Calculated properties

r²SCAN gives TaW4Bi [P4/nmm, #129] a shear modulus of 45 GPa and a Young's modulus of 113 GPa. PBEsol predicts that Th2CuAu3 [P6/mmm, #191] has a shear modulus of 40 GPa and a Young's modulus of 108 GPa.